Computed values

Q: What does DFT-r2SCAN give for Hf3SnO8 (P1, No. 1) (remark: without LO-TO splitting)?
A: The highest Γ-point phonon frequency is 770 cm^-1.

Q: What does DFT-r2SCAN give for Ta4GeB (P4/mcc, No. 124)?
A: The total magnetic moment per atom is 0.00 μB per atom.